DFT results

| Compound | System | Method | Remark | Absolute electrostatic potential energy difference between the vacuum regions on either side of the slab [eV] |
|---|---|---|---|---|
| free-standing (001) slab of tetragonal (P42/nmc) ZrO2 with 6 cation layers | reference cell for hkl: 3.6 × 3.6 × 5.2 Å, adsorbate loading per face: 1 NH3 per 26 Å² | r²SCAN on r²SCAN+rVV10 geometries | not checked against measurements; the film left that phase as it relaxed, and what it became depends on the search; sensitive to the arrangement of H | 0.04 |
| a free-standing (-111) film of 8 cation layers cut from monoclinic (P21/c) HfO2 | with 4 H2O taken up on each face per 44 Å² cell | r²SCAN on r²SCAN+rVV10 geometries | not checked against measurements; some molecules are loosely bound and turn easily; sensitive to the arrangement of H | 0.00 |
| free-standing (110) slab of tetragonal (P42/nmc) Hf0.5Zr0.5O2 with 6 cation layers | indexing cell: 3.6 × 3.6 × 5.2 Å, cation order: alternating Hf/Zr planes, HF coverage: 1 per 26 Å² cell on each face | r²SCAN on r²SCAN+rVV10 geometries | not checked against measurements; it may have no barrier to the lower form; sensitive to the arrangement of H; only metastable | 0.01 |